First-principles data

crystal & space group & functional & result \\
\hline
rhombohedral Zn$_{7}$Au$_{12}$Cu & R-3 & DFT-r2SCAN & EFG V$_{zz}$ (Cu) 5.39 ×10²¹ V/m²; EFG asymmetry parameter η at the Cu site 0.00; magnitude of the Cu quadrupole coupling constant 28.7 MHz; highest zero-field quadrupole resonance frequency of the Cu nuclei 14.3 MHz \\
orthorhombic Mg$_{4}$ScY & Immm & DFT-r2SCAN & EFG V$_{zz}$ (Mg) 1.35 ×10²¹ V/m²; EFG asymmetry parameter η at the Mg site 0.01; magnitude of the Mg quadrupole coupling constant 6.50 MHz; highest zero-field quadrupole resonance frequency of the Mg nuclei 1.95 MHz \\
triclinic C$_{16}$H$_{32}$In$_{2}$N$_{4}$ & P-1 & r²SCAN+rVV10 & EFG V$_{zz}$ (In) 21.4 ×10²¹ V/m²; EFG asymmetry parameter η at the In site 0.12; magnitude of the In quadrupole coupling constant 399 MHz; highest zero-field quadrupole resonance frequency of the In nuclei 66.4 MHz \\
tetragonal AlCoTi$_{2}$ & I4/mmm & DFT-r2SCAN & EFG V$_{zz}$ (Co) 0.81 ×10²¹ V/m²; EFG asymmetry parameter η at the Co site 0.00; magnitude of the Co quadrupole coupling constant 8.23 MHz; highest zero-field quadrupole resonance frequency of the Co nuclei 1.76 MHz; EFG V$_{zz}$ (Al) -0.02 ×10²¹ V/m² \\
tetragonal In$_{4}$ZnHf$_{5}$ & P4/mmm & DFT-r2SCAN & EFG V$_{zz}$ (Zn) -4.02 ×10²¹ V/m²; EFG asymmetry parameter η at the Zn site 0.00; magnitude of the Zn quadrupole coupling constant 11.8 MHz; highest zero-field quadrupole resonance frequency of the Zn nuclei 3.55 MHz \\
Mg2NiPt & I4/mmm & DFT-r2SCAN & EFG V$_{zz}$ (Mg) -0.45 ×10²¹ V/m²; EFG asymmetry parameter η at the Mg site 0.00; magnitude of the Mg quadrupole coupling constant 2.15 MHz; highest zero-field quadrupole resonance frequency of the Mg nuclei 0.645 MHz; EFG V$_{zz}$ (Ni) 0.80 ×10²¹ V/m²; EFG asymmetry parameter η at the Ni site 0.00 \\
tetragonal PdCoYSi$_{2}$ & I-4m2 & DFT-r2SCAN & EFG V$_{zz}$ (Y) -1.05 ×10²¹ V/m²; EFG asymmetry parameter η at the Y site 0.03; EFG V$_{zz}$ (Co) -0.81 ×10²¹ V/m²; EFG asymmetry parameter η at the Co site 0.06; magnitude of the Co quadrupole coupling constant 8.27 MHz; highest zero-field quadrupole resonance frequency of the Co nuclei 1.77 MHz \\
triclinic C$_{20}$H$_{22}$N$_{2}$O & P1 & r²SCAN+rVV10 & EFG V$_{zz}$ (O) -14.0 ×10²¹ V/m²; EFG asymmetry parameter η at the O site 0.58; magnitude of the O quadrupole coupling constant 8.64 MHz; highest zero-field quadrupole resonance frequency of the O nuclei 2.45 MHz \\
monoclinic AlIn$_{2}$BiS$_{6}$ & C2/c & r²SCAN+rVV10 & EFG V$_{zz}$ (Bi) 9.38 ×10²¹ V/m²; EFG asymmetry parameter η at the Bi site 0.86; magnitude of the Bi quadrupole coupling constant 95.7 MHz; highest zero-field quadrupole resonance frequency of the Bi nuclei 14.9 MHz; EFG V$_{zz}$ (In) -10.8 ×10²¹ V/m²; EFG asymmetry parameter η at the In site 0.61 \\
cubic InCu$_{6}$O$_{8}$ & Fm-3m & DFT-r2SCAN & EFG V$_{zz}$ (Cu) -0.76 ×10²¹ V/m²; EFG asymmetry parameter η at the Cu site 0.36; magnitude of the Cu quadrupole coupling constant 4.06 MHz; highest zero-field quadrupole resonance frequency of the Cu nuclei 2.07 MHz; EFG V$_{zz}$ (In) -1.44 ×10²¹ V/m²; EFG asymmetry parameter η at the In site 0.01 \\
monoclinic Ag$_{5}$Pd$_{2}$Ca$_{4}$ & P2/m & DFT-r2SCAN & EFG V$_{zz}$ (Pd) 11.0 ×10²¹ V/m²; EFG asymmetry parameter η at the Pd site 0.22; magnitude of the Pd quadrupole coupling constant 176 MHz; highest zero-field quadrupole resonance frequency of the Pd nuclei 52.2 MHz \\
monoclinic Na$_{2}$Zn(OH)$_{4}$ (sodium tetrahydroxyzincate) & P2$_{1}$/c & DFT-r2SCAN & EFG V$_{zz}$ (Zn) -3.74 ×10²¹ V/m²; EFG asymmetry parameter η at the Zn site 0.09; magnitude of the Zn quadrupole coupling constant 11.0 MHz; highest zero-field quadrupole resonance frequency of the Zn nuclei 3.30 MHz \\
μ-Ni$_{6}$Nb$_{7}$ & - & DFT-r2SCAN & EFG V$_{zz}$ (Ni) -0.70 ×10²¹ V/m²; EFG asymmetry parameter η at the Ni site 0.31; magnitude of the Ni quadrupole coupling constant 2.74 MHz; highest zero-field quadrupole resonance frequency of the Ni nuclei 1.39 MHz \\
tetragonal PdRu$_{2}$Zr$_{3}$ & P4/mmm & DFT-r2SCAN & EFG V$_{zz}$ (Ru) 1.29 ×10²¹ V/m²; EFG asymmetry parameter η at the Ru site 0.00; magnitude of the Ru quadrupole coupling constant 14.3 MHz; highest zero-field quadrupole resonance frequency of the Ru nuclei 4.29 MHz; EFG V$_{zz}$ (Pd) -1.49 ×10²¹ V/m²; EFG asymmetry parameter η at the Pd site 0.00 \\
monoclinic SnP$_{4}$O$_{11}$ & P2$_{1}$/c & DFT-r2SCAN & EFG V$_{zz}$ (Sn) 7.54 ×10²¹ V/m²; EFG asymmetry parameter η at the Sn site 0.71 \\
tetragonal Ni$_{2}$ThB$_{2}$C & I4/mmm & DFT-r2SCAN & EFG V$_{zz}$ (Th) 28.5 ×10²¹ V/m²; EFG asymmetry parameter η at the Th site 0.00; magnitude of the Th quadrupole coupling constant 2146 MHz; highest zero-field quadrupole resonance frequency of the Th nuclei 644 MHz; EFG V$_{zz}$ (Ni) 2.85 ×10²¹ V/m²; EFG asymmetry parameter η at the Ni site 0.00 \\
hexagonal BiZrHfAs & P-6m2 & DFT-r2SCAN & EFG V$_{zz}$ (Hf) -4.77 ×10²¹ V/m²; EFG asymmetry parameter η at the Hf site 0.00; magnitude of the Hf quadrupole coupling constant 389 MHz; highest zero-field quadrupole resonance frequency of the Hf nuclei 83.3 MHz; EFG V$_{zz}$ (Zr) -1.93 ×10²¹ V/m²; EFG asymmetry parameter η at the Zr site 0.00 \\
BaPdO3 & P63cm & DFT-r2SCAN & EFG V$_{zz}$ (Ba) 8.89 ×10²¹ V/m²; EFG asymmetry parameter η at the Ba site 0.06; magnitude of the Ba quadrupole coupling constant 50.7 MHz; highest zero-field quadrupole resonance frequency of the Ba nuclei 25.4 MHz \\
trigonal VBaSbO$_{6}$ & P-31c & DFT-r2SCAN & EFG V$_{zz}$ (Ba) -7.45 ×10²¹ V/m²; EFG asymmetry parameter η at the Ba site 0.00; magnitude of the Ba quadrupole coupling constant 42.5 MHz; highest zero-field quadrupole resonance frequency of the Ba nuclei 21.2 MHz; EFG V$_{zz}$ (V) -0.57 ×10²¹ V/m²; EFG asymmetry parameter η at the V site 0.00 \\
Zr3Fe2Co & Cmmm & DFT-r2SCAN & EFG V$_{zz}$ (Co) 0.83 ×10²¹ V/m²; EFG asymmetry parameter η at the Co site 0.05; magnitude of the Co quadrupole coupling constant 8.40 MHz; highest zero-field quadrupole resonance frequency of the Co nuclei 1.80 MHz \\
rhombohedral Cr$_{3}$Ta$_{2}$Ge & R-3m & DFT-r2SCAN & EFG V$_{zz}$ (Ta) -9.97 ×10²¹ V/m²; EFG asymmetry parameter η at the Ta site 0.00; magnitude of the Ta quadrupole coupling constant 764 MHz; highest zero-field quadrupole resonance frequency of the Ta nuclei 164 MHz; EFG V$_{zz}$ (Cr) 6.35 ×10²¹ V/m²; EFG asymmetry parameter η at the Cr site 0.60 \\
AuAl7 & Fm-3m & DFT-r2SCAN & EFG V$_{zz}$ (Au) 0.00 ×10²¹ V/m² \\
CeB2O4Cl & P-1 & r²SCAN+U & EFG V$_{zz}$ (Cl) -3.75 ×10²¹ V/m²; EFG asymmetry parameter η at the Cl site 0.69; magnitude of the Cl quadrupole coupling constant 7.42 MHz; highest zero-field quadrupole resonance frequency of the Cl nuclei 3.99 MHz \\
orthorhombic Ga$_{2}$GeS$_{4}$ & Cccm & DFT-r2SCAN & EFG V$_{zz}$ (Ge) -2.00 ×10²¹ V/m²; EFG asymmetry parameter η at the Ge site 0.74; magnitude of the Ge quadrupole coupling constant 9.48 MHz; highest zero-field quadrupole resonance frequency of the Ge nuclei 1.51 MHz; EFG V$_{zz}$ (Ga) -3.72 ×10²¹ V/m²; EFG asymmetry parameter η at the Ga site 0.59 \\